PET-OMat-S (machine-learned potential) gives CuBiOTe in P4/nmm (-1% biaxial strain in the (001) plane) an energy relative to the unstrained cell of 1.705 meV/atom and a mean in-plane stress, positive in tension of -1.438 GPa.
GGA-PBE predicts that In2GaAl2P5 in No. 8 ((010) in-plane biaxial strain of -1%) has an energy relative to the unstrained cell of 2.201 meV/atom and a mean in-plane stress, positive in tension of -1.509 GPa.
GGA-PBEsol gives a two-dimensional (2D) nanosheet of BiSb3Te6 (strained +1% along both in-plane axes) an energy relative to the unstrained cell of 1.211 meV/atom and a mean in-plane stress, positive in tension of 0.735 N/m.
r²SCAN predicts that LiH2OCl in No. 63 (+1.5% (100) biaxial strain, out-of-plane dimension fixed) has an energy relative to the unstrained cell of 1.070 meV/atom and a mean in-plane stress, positive in tension of 0.997 GPa.
PET-OMAD-S (machine-learned potential) gives TaNb2C3 in No. 71 ((001) in-plane biaxial strain of +2%) an energy relative to the unstrained cell of 13.41 meV/atom and a mean in-plane stress, positive in tension of 9.344 GPa.
GFN1-xTB (tight binding) gives ordered AlAs0.5P0.5 in No. 160 (+1.5% (11-20) biaxial strain, out-of-plane dimension fixed) an energy relative to the unstrained cell of 4.722 meV/atom and a mean in-plane stress, positive in tension of 2.255 GPa.
MACE-MPA-0+D3(BJ) (machine-learned potential) predicts that SnSSe in No. 11 ((100) in-plane biaxial strain of -1.6%) has an energy relative to the unstrained cell of 5.834 meV/atom and a mean in-plane stress, positive in tension of -2.553 GPa.
GGA-PBEsol predicts that zinc-blende cadmium(II) telluride in No. 216 (+1% (110) biaxial strain, out-of-plane dimension fixed) has an energy relative to the unstrained cell of 1.609 meV/atom and a mean in-plane stress, positive in tension of 0.907 GPa.
PET-OMAD-S (machine-learned potential) gives BaSrTi2O6 in Fm-3m (-1.5% biaxial strain in the (001) plane) an energy relative to the unstrained cell of 6.198 meV/atom and a mean in-plane stress, positive in tension of -5.604 GPa.
PET-OMAD-S (machine-learned potential) gives RhPt in R-3m (+2.4% shear strain between [1-100] and [11-20]) an energy relative to the unstrained cell of 3.170 meV/atom and a shear stress of 2.988 GPa.
PET-OMat-S (machine-learned potential) gives V5B2Si in No. 140 (uniaxially strained by +2.4% along [100], zero transverse strain) an energy relative to the unstrained cell of 8.860 meV/atom and a uniaxial stress, positive in tension of 10.39 GPa.
PET-MAD-S 1.6 (machine-learned potential) predicts that Ga4N2PAs in I-42m (+1% biaxial strain in the (110) plane) has an energy relative to the unstrained cell of 2.374 meV/atom and a mean in-plane stress, positive in tension of 2.296 GPa.